{"compound": "BeCd3Te4", "space_group": "P-43m", "method": "r2SCAN", "static permittivity": 10.5}
{"compound": "TiGe2O6", "space_group": "Cmmm", "method": "r2SCAN", "volume [Å³/atom]": 9.7}
{"compound": "SnSO4", "space_group": "Pnma", "method": "HSE06", "remark": "without LO-TO splitting", "top optical phonon [cm-1]": 1206}
{"compound": "wurtz-stannite CdLi2SiS4", "method": "a fit to the RPA's screening (on r2SCAN's bands)", "inverse range of the screening [Å⁻¹]": 1.23}
{"compound": "Be4N2S", "space_group": "Fd-3m", "method": "r2SCAN", "volume [Å³/atom]": 8.6}
{"compound": "Y3AlS6", "space_group": "R3", "method": "r2SCAN", "density [g/cm³]": 3.50, "cohesive energy [eV/atom]": 5.40}
{"compound": "SnCaF6", "space_group": "Fm-3m", "method": "r2SCAN, of the electrons alone, at long wavelengths", "birefringence": 0.000, "refractive index": 1.357}
{"compound": "InThLa2", "space_group": "P4/mmm", "method": "r2SCAN", "density [g/cm³]": 8.18, "energy above competing phases [meV/atom]": 83, "cohesive energy [eV/atom]": 4.34, "states at Fermi level [per eV per atom]": 1.33}
{"compound": "CaLaH5", "space_group": "R3m", "system": "species: H2O", "method": "r2SCAN", "energy given off on taking up H2O [eV per molecule]": 1.96, "mass that the first step takes up as H2O [%]": 9.8}
{"compound": "LiSbC2O6", "space_group": "R-3", "system": "gap: HSE06, wavelength: 589, thickness: 500", "method": "r2SCAN with spin-orbit coupling, by independent particles and with the shift to HSE06's gap", "spread of the onset of absorption between polarisations with spin-orbit coupling [eV]": 0.00, "absorption coefficient at 589 nm with spin-orbit coupling [per μm]": 0.00, "electronic permittivity by independent particles with spin-orbit coupling": 3.96, "Abbe number with spin-orbit coupling": 20.1}
{"compound": "PdAs2", "space_group": "C2/c", "method": "r2SCAN+rVV10", "lowest optical vibration [cm⁻¹]": 81, "highest vibration at Γ, with the longitudinal shift [cm⁻¹]": 270}
{"compound": "V2Tl2Cs2O7", "space_group": "R-3m", "method": "r2SCAN", "volume [Å³/atom]": 22.0}
{"compound": "Ba2SrNbO6H", "space_group": "P1", "method": "at 0 K, r2SCAN", "largest clamped Pockels coefficient r [pm/V]": 6.88, "clamped n³r in the best direction [pm/V]": 51.9, "largest clamped n³r over the permittivity along the field [pm/V]": 2.34}
{"compound": "LiCaLaSe3", "space_group": "Imm2", "method": "HSE06", "theoretical least direct gap [eV]": 3.01}
{"compound": "Cu4KP2", "space_group": "R-3m", "method": "a learned potential, Reuss's bound at 300 K, on a structure that the potential relaxed and DFT didn't", "Reuss bulk modulus at 300 K by a learned potential [GPa]": 57.2}
{"compound": "Ni3Sn-type Al3La", "method": "r2SCAN+rVV10", "density [g/cm³]": 4.11, "energy above competing phases [meV/atom]": -23, "cohesive energy [eV/atom]": 4.34, "states at Fermi level [per eV per atom]": 0.34, "measured": "density = 4.12 g/cm³ (X-ray density)"}